{"formula": "amorphous SiO2 with 4.1 OH per nm², carrying the product of O-H* + Mo(NMe2)4 → O-Mo(NMe2)3* + HNMe2", "case": "reaction Mo(NMe2)3* + H2 → MoH(NMe2)2* + HNMe2, 1.45 nm² cell, gas at 10 Pa", "xc": "transition-state theory on ωB97M-V//r2SCAN+rVV10", "remark": "not checked against measurements; a structure isn't fully relaxed; one patch of a glass that a learned potential made; the adsorbed molecule has a nearly broken bond; the slab has a lower form", "Arrhenius activation energy of the reaction from the adsorbed state (250 °C) [eV]": 0.77, "log10 of the rate constant of the reaction from the adsorbed state in s⁻¹ (250 °C)": 6.4}
{"formula": "amorphous Al2O3 surface with an OH density of 7.2 nm⁻²", "case": "reaction O-H* + MoF6 → O-MoF5* + HF at a full inhibitor layer of acetic acid (bound by AcOH + OH* → C2H3O2* + H2O; 5.4 per nm²), less one molecule per cell,, 1.11 nm² slab cell, gas phase at 10 Pa", "xc": "transition-state theory on HSE06-D3(BJ)//r2SCAN+rVV10", "remark": "not checked against measurements; one patch of a glass that a learned potential made; the reference layer relaxed to a lower form; the slab has a lower form; with estimated vibrations", "Arrhenius activation energy of the reaction from the adsorbed state (400 °C) [eV]": 1.86, "log10 of the rate constant of the reaction from the adsorbed state in s⁻¹ (400 °C)": -3.7, "log10 of the reverse rate constant in s⁻¹ (400 °C)": 0.6, "log10 of the reaction probability per collision (400 °C)": -16.1}
{"formula": "monoclinic ZrO2(-111), hydroxylated (4.5 bridging OH per nm²)", "case": "reaction O-H* + MoO2Cl2 → O-MoO2Cl* + HCl at a full inhibitor layer of aniline (bound by aniline + OH* → C6H6N* + H2O; 2.3 per nm²), 1.33 nm² slab cell, gas phase at 10 Pa", "xc": "transition-state theory on optB88-vdW//r2SCAN+rVV10", "remark": "not checked against measurements; from a constrained structure, not a true saddle; the products lie above the transition state; with estimated vibrations", "Arrhenius activation energy of the reaction from the adsorbed state (400 °C) [eV]": 1.50, "log10 of the rate constant of the reaction from the adsorbed state in s⁻¹ (400 °C)": 2.0, "log10 of the reaction probability per collision (400 °C)": -2.3}
{"formula": "bare Cu(111)", "case": "reaction MoO2Cl2 → MoO2Cl* + Cl* at a full inhibitor layer of acetic acid (bound by AcOH → C2H3O2* + ½ H2; 6.7 per nm²), 1.48 nm² cell, gas at 10 Pa", "xc": "transition-state theory on optB88-vdW//r2SCAN+rVV10", "remark": "not checked against measurements; from a constrained structure, not a true saddle; the inhibitors move aside, over an unknown barrier; the top may be a constrained point on the way into the layer; with estimated vibrations", "Arrhenius activation energy of the reaction from the adsorbed state (400 °C) [eV]": 0.63, "log10 of the rate constant of the reaction from the adsorbed state in s⁻¹ (400 °C)": 8.6, "log10 of the reverse rate constant in s⁻¹ (400 °C)": 7.1, "log10 of the forward rate per site in s⁻¹, ignoring the reverse reaction (400 °C)": -1.1}
{"formula": "bare ruthenium(0001)", "case": "reaction Hf(MeCp)2Me(OMe) → C14H19HfO* + H* (by C-H scission; Hf(MeCp)2Me(OMe) = methoxo(methyl)bis(methylcyclopentadienyl)hafnium) at a full inhibitor layer of butanethiol (bound by BuSH → C4H9S* + ½ H2; 5.7 per nm²), less one molecule per cell,, 1.57 nm² slab cell, gas phase at 10 Pa", "xc": "transition-state theory on rev-vdW-DF2//r2SCAN+rVV10", "remark": "not checked against measurements; an unconfirmed saddle; with estimated vibrations", "Arrhenius activation energy of the reaction from the adsorbed state (250 °C) [eV]": 1.99, "log10 of the rate constant of the reaction from the adsorbed state in s⁻¹ (250 °C)": -8.7, "log10 of the reverse rate constant in s⁻¹ (250 °C)": 8.7, "log10 of the reaction probability per collision (250 °C)": -22.0}
{"formula": "TiN (100), bare", "case": "reaction WF6 → WF5* + F* at a full inhibitor layer of bis(dimethylamino)dimethylsilane (bound by SiMe2(NMe2)2 → SiC4H12N* + C2H6N*; 1.1 per nm²), 1.78 nm² slab cell, gas phase at 10 Pa", "xc": "transition-state theory on rev-vdW-DF2//r2SCAN+rVV10", "remark": "not checked against measurements; with estimated vibrations", "Arrhenius activation energy of the reaction from the adsorbed state (400 °C) [eV]": 0.75, "log10 of the rate constant of the reaction from the adsorbed state in s⁻¹ (400 °C)": 7.7, "log10 of the reverse rate constant in s⁻¹ (400 °C)": -0.5, "log10 of the reaction probability per collision (400 °C)": 0.0}
{"formula": "a-Si3N4 with 4.3 NH2/nm² and 4.3 NH/nm²", "case": "reaction Ru(chd)(CO)3 → Ru(chd)(CO)2* + CO (Ru(chd)(CO)3 = tricarbonyl(1,3-cyclohexadiene)ruthenium) at a full inhibitor layer of butanal (bound by butanal → C4H8O*; 0.9 per nm²), 1.16 nm² slab cell, gas phase at 10 Pa", "xc": "transition-state theory on ωB97M-V//r2SCAN+rVV10", "remark": "not checked against measurements; an unconfirmed saddle; its edge-sharing tetrahedra may be unusually reactive; one patch of a glass that a learned potential made; the slab has a lower form; with estimated vibrations", "Arrhenius activation energy of the reaction from the adsorbed state (250 °C) [eV]": 1.62, "log10 of the rate constant of the reaction from the adsorbed state in s⁻¹ (250 °C)": -2.5, "log10 of the reverse rate constant in s⁻¹ (250 °C)": 2.9, "log10 of the reaction probability per collision (250 °C)": -13.1}
{"formula": "amorphous WO3 with an OH density of 4.1 nm⁻², as a model of native W oxide", "case": "reaction O-H* + HfCl4 → O-HfCl3* + HCl at a full inhibitor layer of (dimethylamino)trimethylsilane (bound by SiMe3(NMe2) + H* → SiC3H9* + C2H7N; 2.7 per nm²), 1.46 nm² slab cell, gas phase at 10 Pa", "xc": "transition-state theory on r2SCAN+rVV10", "remark": "not checked against measurements; from a constrained structure, not a true saddle; one patch of a glass that a learned potential made; the true top may be higher; with estimated vibrations", "Arrhenius activation energy of the reaction from the adsorbed state (250 °C) [eV]": 1.53, "log10 of the prefactor of the reaction from the adsorbed state in s⁻¹ (250 °C)": 11.8, "log10 of the rate constant of the reaction from the adsorbed state in s⁻¹ (250 °C)": -2.9, "log10 of the reaction probability per collision (250 °C)": -16.5}
{"formula": "dimerized Si(100)-(2×1) surface saturated with one Cl atom per dimer atom", "case": "reaction Cl* + PH2(tBu) → PH(tBu)* + HCl (PH2(tBu) = (tert-butyl)phosphine), 1.18 nm² slab cell, gas phase at 10 Pa", "xc": "transition-state theory on optB88-vdW//r2SCAN+rVV10", "remark": "r2SCAN+rVV10 missed its lab check on sticking probabilities; a higher saddle may lie on the way; the saddle may be that of another motion", "Arrhenius activation energy of the reaction from the adsorbed state (250 °C) [eV]": 1.09, "log10 of the rate constant of the reaction from the adsorbed state in s⁻¹ (250 °C)": -0.1, "log10 of the reverse rate constant in s⁻¹ (250 °C)": 5.8, "log10 of the reaction probability per collision (250 °C)": -13.3}
{"formula": "bare tungsten(110)", "case": "reaction HfCp(NMe2)3 → C11H22HfN3* + H* (by C-H scission; HfCp(NMe2)3 = (cyclopentadienyl)tris(dimethylamido)hafnium) at a full inhibitor layer of trimethoxy(phenyl)silane (bound by SiPh(OMe)3 → SiC9H13O3* + ½ H2; 1.3 per nm²), less one molecule per cell,, 1.48 nm² slab cell, gas phase at 10 Pa", "xc": "transition-state theory on rev-vdW-DF2//r2SCAN+rVV10", "remark": "not checked against measurements; an unconfirmed saddle; with estimated vibrations", "Arrhenius activation energy of the reaction from the adsorbed state (250 °C) [eV]": 0.40, "log10 of the rate constant of the reaction from the adsorbed state in s⁻¹ (250 °C)": 9.2, "log10 of the reaction probability per collision (250 °C)": -0.6}
{"formula": "bare Mo(110)", "case": "reaction MoO2(acac)2 → C10H13MoO6* + H* (by C-H scission; MoO2(acac)2 = bis(acetylacetonato)dioxomolybdenum) at a full inhibitor layer of acetic acid (bound by AcOH → C2H3O* + O* + ½ H2; 3.9 per nm²), less one molecule per cell,, 1.54 nm² cell, gas at 10 Pa", "xc": "transition-state theory on rev-vdW-DF2//r2SCAN+rVV10", "remark": "not checked against measurements; with estimated vibrations", "Arrhenius activation energy of the reaction from the adsorbed state (250 °C) [eV]": 1.08, "log10 of the rate constant of the reaction from the adsorbed state in s⁻¹ (250 °C)": 2.7, "log10 of the reaction probability per collision (250 °C)": 0.0}
{"formula": "H-covered Si0.5Ge0.5(100)-(2×1) in which both atoms of every dimer carry one H each", "case": "reaction Ge-H* + SiHCl3 → Ge-Cl* + SiH2Cl2, 1.22 nm² slab cell, gas phase at 10 Pa", "xc": "transition-state theory on optB88-vdW//r2SCAN+rVV10", "remark": "r2SCAN+rVV10 missed its lab check on sticking probabilities; one random arrangement of the alloy", "Arrhenius activation energy of the reaction from the adsorbed state (250 °C) [eV]": 1.21, "log10 of the rate constant of the reaction from the adsorbed state in s⁻¹ (250 °C)": 0.7, "log10 of the reverse rate constant in s⁻¹ (250 °C)": 1.8, "log10 of the reaction probability per collision (250 °C)": -12.2}
{"formula": "amorphous Ta2O5 surface with an OH density of 4.7 nm⁻²", "case": "reaction O-H* + Hf(NO3)4 → O-Hf(NO3)3* + HNO3, 1.27 nm² slab cell, gas phase at 10 Pa", "xc": "transition-state theory on optB88-vdW//r2SCAN+rVV10", "remark": "r2SCAN+rVV10 missed its lab check on sticking probabilities; one patch of a glass that a learned potential made; the saddle may be that of another motion; the slab has a lower form", "Arrhenius activation energy of the reaction from the adsorbed state (250 °C) [eV]": 1.24, "log10 of the rate constant of the reaction from the adsorbed state in s⁻¹ (250 °C)": 1.9, "log10 of the reverse rate constant in s⁻¹ (250 °C)": 11.9, "log10 of the reaction probability per collision (250 °C)": 0.0}
{"formula": "AlN(0001) with θ(NH2) = 0.75 and θ(NH3) = 0.25 per top-layer Al atom", "case": "reaction N-H* + Hf(MeCp)2Me(OMe) → N-Hf(MeCp)2(OMe)* + CH4 (Hf(MeCp)2Me(OMe) = methoxo(methyl)bis(methylcyclopentadienyl)hafnium), 1.00 nm² slab cell, gas phase at 10 Pa", "xc": "transition-state theory on HSE06-D3(BJ)//r2SCAN+rVV10", "remark": "r2SCAN+rVV10 missed its lab check on sticking probabilities; an approximate top, which may be no true saddle; the polar slab has an unscreened field; the saddle may be that of another motion", "Arrhenius activation energy of the reaction from the adsorbed state (250 °C) [eV]": 2.20, "log10 of the rate constant of the reaction from the adsorbed state in s⁻¹ (250 °C)": -9.8, "log10 of the reverse rate constant in s⁻¹ (250 °C)": -3.4, "log10 of the reaction probability per collision (250 °C)": -20.2}
{"formula": "amorphous HfO2 surface with an OH density of 6.7 nm⁻²", "case": "reaction Hf(NEtMe)4 → HfC12H32N4(H)* (in which the surface's O-H bond parts, with what it took from the surface in brackets; Hf(NEtMe)4 = tetrakis(ethylmethylamido)hafnium) at a full inhibitor layer of bis(dimethylamino)dimethylsilane (bound by SiMe2(NMe2)2 + H* → SiC4H12N* + C2H7N; 1.7 per nm²), 1.19 nm² slab cell, gas phase at 10 Pa", "xc": "transition-state theory on rev-vdW-DF2//r2SCAN+rVV10", "remark": "not checked against measurements; one patch of a glass that a learned potential made; with estimated vibrations", "Arrhenius activation energy of the reaction from the adsorbed state (250 °C) [eV]": 0.58, "log10 of the rate constant of the reaction from the adsorbed state in s⁻¹ (250 °C)": 5.8, "log10 of the forward rate per site in s⁻¹, ignoring the reverse reaction (250 °C)": -3.5}
{"formula": "bare WC(0001), ending in W", "case": "reaction SiMe3(NMe2) → C5H14NSi* + H* (by C-H scission; SiMe3(NMe2) = (dimethylamino)trimethylsilane), 0.88 nm² cell, gas at 10 Pa", "xc": "transition-state theory on r2SCAN+rVV10", "remark": "this method missed its lab check on sticking probabilities; a lower, reacted state exists", "Arrhenius activation energy of the reaction from the adsorbed state (250 °C) [eV]": 0.21, "log10 of the prefactor of the reaction from the adsorbed state in s⁻¹ (250 °C)": 11.9, "log10 of the rate constant of the reaction from the adsorbed state in s⁻¹ (250 °C)": 9.9, "log10 of the reverse rate constant in s⁻¹ (250 °C)": -6.6, "log10 of the reaction probability per collision (250 °C)": 0.0}
{"formula": "amorphous TiO2 surface with an OH density of 4.1 nm⁻²", "case": "reaction O-H* + HfCp(OMe)3 → O-Hf(C5H5)(OMe)2* + MeOH (HfCp(OMe)3 = (cyclopentadienyl)trimethoxohafnium), 1.46 nm² slab cell, gas phase at 10 Pa", "xc": "transition-state theory on ωB97M-V//r2SCAN+rVV10", "remark": "r2SCAN+rVV10 missed its lab check on sticking probabilities; one patch of a glass that a learned potential made; with estimated vibrations", "Arrhenius activation energy of the reaction from the adsorbed state (250 °C) [eV]": 0.36, "log10 of the rate constant of the reaction from the adsorbed state in s⁻¹ (250 °C)": 9.3, "log10 of the reverse rate constant in s⁻¹ (250 °C)": 7.3, "log10 of the reaction probability per collision (250 °C)": 0.0}
{"formula": "bare cobalt(0001)", "case": "reaction Ru(EtCp)2 → C14H17Ru* + H* (by C-H scission; Ru(EtCp)2 = bis(ethylcyclopentadienyl)ruthenium) at a full inhibitor layer of butanethiol (bound by BuSH → C4H9S* + ½ H2; 6.1 per nm²), less one molecule per cell,, 1.47 nm² slab cell, gas phase at 10 Pa", "xc": "transition-state theory on r2SCAN+rVV10", "remark": "not checked against measurements; an unconfirmed saddle; with estimated vibrations", "Arrhenius activation energy of the reaction from the adsorbed state (250 °C) [eV]": 1.51, "log10 of the prefactor of the reaction from the adsorbed state in s⁻¹ (250 °C)": 13.1, "log10 of the rate constant of the reaction from the adsorbed state in s⁻¹ (250 °C)": -1.5, "log10 of the reverse rate constant in s⁻¹ (250 °C)": 9.6, "log10 of the reaction probability per collision (250 °C)": -15.2}
{"formula": "clean (001) surface of C54-type TiSi2", "case": "reaction MoO2Cl2 → MoO2Cl* + Cl* at a full inhibitor layer of 3-hexyne (bound by hexyne → C6H9* + H*; 2.6 per nm²), less one molecule per cell,, 1.57 nm² slab cell, gas phase at 10 Pa", "xc": "transition-state theory on r2SCAN+rVV10", "remark": "not checked against measurements; the slab has a lower form; with estimated vibrations", "Arrhenius activation energy of the reaction from the adsorbed state (400 °C) [eV]": 1.36, "log10 of the prefactor of the reaction from the adsorbed state in s⁻¹ (400 °C)": 13.2, "log10 of the rate constant of the reaction from the adsorbed state in s⁻¹ (400 °C)": 3.0, "log10 of the reverse rate constant in s⁻¹ (400 °C)": 11.1, "log10 of the forward rate per site in s⁻¹, ignoring the reverse reaction (400 °C)": 3.0}
{"formula": "native cobalt oxide, modelled as wurtzite CoO(0001) with 5.7 bridging OH/nm²", "case": "reaction Ru(EtCp)2 → C14H17Ru* + H* (by C-H scission; Ru(EtCp)2 = bis(ethylcyclopentadienyl)ruthenium) at a full inhibitor layer of butanethiol (bound by BuSH + OH* → C4H9S* + H2O; 5.7 per nm²), less one molecule per cell,, 1.40 nm² slab cell, gas phase at 10 Pa", "xc": "transition-state theory on rev-vdW-DF2//r2SCAN+rVV10", "remark": "not checked against measurements; from a constrained structure, not a true saddle; this method nearly closes the oxide's gap; with estimated vibrations", "Arrhenius activation energy of the reaction from the adsorbed state (250 °C) [eV]": 3.19, "log10 of the rate constant of the reaction from the adsorbed state in s⁻¹ (250 °C)": -17.6, "log10 of the reaction probability per collision (250 °C)": -31.9}